According to PET-OMat-S+D3(BJ) (machine-learned potential), Zn2SeTe in I-42d has a bulk modulus B of 55 GPa. At the DFT (r2SCAN) level, Zr2C in P-31m shows a volumetric mass density of 6.323 g/cm³, an average nearest-neighbour interatomic distance of 2.322 Å, an a of 5.740 Å, a cell length c of 5.369 Å and an avg. NN distance at the Zr site (3 neighbors) of 2.330 Å. According to SCAN, BaCaAg4Si4 in Cmmm has a density of states within about 0.2 eV of the Fermi energy of 0.292 states/eV per atom. At the r2SCAN+rVV10 level, MnZrF6 in R-3 (remark: doubtful) shows an average electron effective mass of 1.94 m0.